DFT results

With DFT-LDA, we obtain for orthorhombic ZnMn2O4 (zinc manganite) in Imma (-1% equibiaxial strain in (001)) a theoretical band gap of 0.0 eV. In experiments on ZnMn2O4 (spinel, I41/amd), the band gap is 1.7 eV (p-type).
Calculations on monoclinic Ga3Al2BN6 in Cm (P = 4 GPa) with HSE06@PBE yield a theoretical band gap of 4.5 eV.